With PBE, we obtain for Ga2Al2Sb3As (space group C2) a hole effective mass (harmonic mean over directions) of 0.068 m₀ and a total-energy difference E − E(ordered Fmm2) of -0.557 meV per atom.
Calculations on In2ClI (space group #38) (uniaxial strain ε = -0.75% along [010]) with rev-vdW-DF2 yield a hole effective mass (harmonic mean over directions) of 0.327 m₀, a total energy per atom referenced to zero strain of 0.090 meV per atom and a uniaxial normal stress (compression negative) of -0.097 GPa.